| Formula | Symmetry | Case | Functional | Result |
|---|---|---|---|---|
| Cd$_{13}$TeS$_{12}$ | R$\bar{3}$ | (3$\bar{1}$$\bar{2}$1) face | r2SCAN+rVV10 | surface energy γ 0.57 J/m² |
| AgNbO$_3$ | P2$_1$/c | - | r²SCAN | bulk modulus 122 GPa |